Simulation summary

Within hybrid DFT (HSE06), the point defect Ir_Pt in fluorite-type PtAl2 (substitution level 1/8) is found to have a substitution energy of 0.64 eV.

The point defect Al_Si (site 1 of 3) in PtNi2Si3 (R3m) (substitution level 1/12) was studied in r²SCAN+SOC, where its substitution energy equals -0.63 eV.

Within AM05, the point defect Cl_Se (next to 3 Ba and 3 La) in BaLa2Se3 (P-3m1) (substitution level 1/12) (remark: doubtful: it includes the strain energy of another functional's geometry) is found to have a substitution energy of 0.52 eV.

The point defect Ni_Si (next to 2 Si and 6 Zr) in ZrSi2 (C2/c) (substitution level 1/20) was studied in DFT (r2SCAN), where its substitution energy equals 0.27 eV.

The point defect Rb_Ba (site 1 of 2) in BaAlGe (P6_3/mmc) (substitution level 1/16) was studied in DFT-PBEsol, where its substitution energy equals 1.51 eV.

Within vdW-DF2, the point defect Si_As (site 1 of 2) in CaAsSe3 (P1) (substitution level 1/6) (remark: doubtful: it includes the strain energy of another functional's geometry) is found to have a substitution energy of 0.25 eV.

Within DFT-PBEsol, the point defect F_O in Y2Sc6O (Fm-3m) (substitution level 1/4) (remark: doubtful) is found to have a substitution energy of 1.13 eV.

Within r²SCAN+D3(BJ), the point defect I_S (site 4 of 4) in V2TaMoS8 (P-6m2) (substitution level 1/24) is found to have a substitution energy of 0.85 eV.

Within r²SCAN+D3(BJ), the point defect As_S in SrLa2S2F4 (I4/mmm) (substitution level 1/8) (remark: doubtful: it includes the strain energy of another functional's geometry) is found to have a substitution energy of 3.55 eV.

The point defect Ga_Sn in ZrSnSe4 (I-4) (substitution level 1/5) was studied in r²SCAN+D3(BJ)-ATM, where its substitution energy equals 0.54 eV.

Ga substituting for Cu in stannite Cu2CdGeSe4 (I-42m) (1 in 8) was studied in DFT-PBEsol, where its substitution energy equals 0.65 eV.

Within hybrid DFT (HSE06), the point defect C_Si (site 6 of 9) in Si (P2_1/m) (substitution level 1/36) (remark: doubtful: it includes the strain energy of another functional's geometry) is found to have a substitution energy of 1.75 eV.

Al substituting for Zn in NaZnP (P63/mmc) (1 in 8) was studied in DFT-PBEsol, where its substitution energy equals 0.91 eV.

Within hybrid DFT (HSE06), the point defect Se_P (site 3 of 5) in In5GaP5Sb (Pmm2) (substitution level 1/20) is found to have a substitution energy of 0.38 eV.

Within PET-OMAD-S (machine-learned potential), Ag substituting for Au in Co2AuSi4 (R-3m) (1 in 4) is found to have a substitution energy of 0.62 eV.

Within SevenNet-l3i5 (machine-learned potential), the point defect Sb_Zr in ordered Zr0.5Ti0.5Te2 (P2/m) (substitution level 1/4) (remark: doubtful: it includes the strain energy of another functional's geometry) is found to have a substitution energy of 2.56 eV.